First-principles data

LuPt2Si2 (space group P4/nmm), (100) surface, ending in LuPt2Si2 over LuPt2Si2
functional: DFT-r2SCAN
surface energy: 1.43 J/m2

bixbyite indium oxide (space group Ia-3, cubic), Al_In–C_O center
functional: DFT-HSE06
pairing energy (Al_In (q = 0) + C_O (q = +2) → (Al_In–C_O) (q = +2), > 0 is attractive): 0.87 eV